DFT results

1. hydroxylated α-cristobalite SiO$_{2}$(101) (single silanols, 4.9 OH/nm²), reaction O-H* + TiF4 → O-TiF3* + HF (first ligand exchange), lateral cell size 1.63 nm²: HSE06-D3(BJ)//r2SCAN+rVV10 E$_{LUMO}$ − E$_{vac}$ of the slab after reaction, with any gaseous byproduct removed -3.45 eV
2. intergranular manganese diffusion along the Σ3(111)[1$\bar{1}$0] symmetrical tilt boundary in fcc copper: RPBE (remark: the same calculation in r2SCAN missed its lab check) segregation energy, E$_{seg}$, with respect to the most stable bulk site in Cu (negative for attraction) 0.02 eV
3. elementary step Ru(cyclo[C(CH$_{2}$CH$_{2}$)CHCHCHCH])(ads) → Ru(ads) + cyclo[C(CH$_{2}$CH$_{2}$)CHCHCHCH](ads) on the Ru(10$\bar{1}$1) surface: rev-vdW-DF2 (remark: this method missed its lab check; DFT didn't follow the whole path) E$_{TS}$ − E$_{IS}$, with the adsorbed reactant as initial state 1.40 eV
4. a-HfO$_{2}$-coated a-InGa$_{3}$Zn$_{2}$O$_{8}$, Zn atom (bonded to 2 O at 1.91 to 1.98 Å and 1 In at 2.76 Å; 1.6 Å from the defect's centre; 3.3 Å into the amorphous InGa3Zn2O8 from the interface) at an O vacancy (charge 0; 2.5 Å into the amorphous InGa3Zn2O8 from the interface) in a stack: HSE06 ΔSCF (remark: atoms' shifts narrowly missed their lab check; one small model of the interface) Zn 2p BE shift (reference: mean peak position inside the amorphous InGa$_{3}$Zn$_{2}$O$_{8}$, defect absent) 0.22 eV
5. amorphous Ga-Zn oxide (Ga:Zn = 1:5), O atom (neighbours Ga at 1.91 Å (which has 4 O), Zn at 1.97 Å (4 O), Zn at 2.03 Å (4 O), Zn at 2.03 Å (4 O)), defect-free, quenched sample 1: HSE06 ΔSCF on r2SCAN geometries (remark: not checked against measurements; a learned potential made the glass) O 1s core-level shift (CLS) from the mean O binding energy in the pristine film 0.30 eV
6. gas-phase dissociative ionization e⁻ + Ga(O)Me → GaO + CH3⁺ + 2 e⁻: B2GP-PLYP-D3(BJ)//ωB97X-D3(BJ) (remark: not checked against measurements) thermochemical threshold at 0 K 12.89 eV
7. pair of neutral Br and I atoms in vacuum, lowest electronic state found, relative to the separated-atom limit: scalar-relativistic LDA (remark: not checked against measurements) interaction energy at a separation of 1.3 Å 67.44 eV, interaction energy at a separation of 1.4 Å 44.64 eV, interaction energy at a separation of 1.5 Å 28.82 eV, interaction energy at a separation of 1.6 Å 17.92 eV, interaction energy at a separation of 1.8 Å 5.414 eV, interaction energy at a separation of 2 Å -0.152 eV
8. wurtzite CoO(0001) with 5.7 bridging OH per nm² (a model of cobalt's native oxide), bis(ethylcyclopentadienyl)ruthenium adsorbed, 1.40 nm² cell: rev-vdW-DF2//r2SCAN+rVV10 (remark: not checked against measurements; this method nearly closes the oxide's gap) molecular E$_{ads}$, negative for exothermic adsorption -0.79 eV